Simulation summary

[DFT (r2SCAN)] monoclinic intermetallic Nb3Ag5 [P21/m]: ρ = 9.65 g/cm^3, signed distance to the hull of all other phases (positive above) = 18 meV per atom, cohesive energy (E_coh) = 4.19 eV/atom, total DOS at the Fermi energy = 0.69 per eV per atom
[r2SCAN+rVV10] monoclinic Mn2NdLaAs2Te2 [P21/m] (remark: 4f moments left out): net magnetization = 0.0 μB per atom
[r2SCAN+rVV10] monoclinic Y2C3Sb [C2/m], spin-restricted: volume per atom = 19 Å^3/atom
[DFT (r2SCAN)] NdCr2Fe2Al8 [Fmmm]: formation energy = -0.3 eV/atom